Simulation summary

According to r2SCAN with HSE06 band edges, a S-on-O substitution in As2O5 (space group No. 19) (4a site at (0.21, 0.22, 0.25)) has a no. of unpaired e⁻ (charge +1) of 1 and a no. of unpaired e⁻ (charge 0) of 0.00.
According to r²SCAN, weberite-type NbGd3O7 (0 1 1) (space group No. 20) (O termination above O and O, from the bulk band edges) has an EA of 3.04 eV.